Computed values

compound  space group  system  method  remark  surface energy [J/m2]
ThHg6  P4/mmm  (112) surface  r2SCAN meta-GGA  -  0.62
Ti3NbIn2C2  P3m1, No. 156  (10-10) facet  DFT (PBEsol)  -  2.05
Al2CTe  I-42d, No. 122  (110) facet  r2SCAN+rVV10  -  1.31
KTb2CuTe4  Cmcm, No. 63  (130) facet  r2SCAN meta-GGA  -  0.35
MgAg3In3  R3m  (01-18) surface  r2SCAN meta-GGA  -  0.58
BaCa2MgSi2O8  P-3, No. 147  (01-11) facet  r2SCAN meta-GGA  -  1.11
Zr8Al  I4/mmm, No. 139  (100) facet  r2SCAN meta-GGA  -  1.81
Zr7O11N2  P1  (111) surface  r2SCAN meta-GGA  -  1.19
Ca3Bi2O  Cmcm, No. 63  (150) facet  r2SCAN+rVV10  -  0.63
Ni5GeO4(BO3)2  Pmc21, No. 26  (101) facet  r2SCAN+U  -  1.25
LiBaYTe3  Cmcm, No. 63  (011) facet  r2SCAN meta-GGA  -  0.35
Y6CN2  C2/m, No. 12  (20-3) facet  r2SCAN meta-GGA  -  1.15
SrPdPtAs2  P21/c, No. 14  (102) facet  r2SCAN+rVV10  perhaps lowered by a distortion  0.94
Hf2V2C3  C2/m, No. 12  (101) facet  r2SCAN meta-GGA  -  2.38
Li3Pb  Fm-3m, No. 225  (111) facet  r2SCAN meta-GGA  -  0.59
PbNiF6  R-3, No. 148  (0001) facet  r2SCAN+U  -  0.51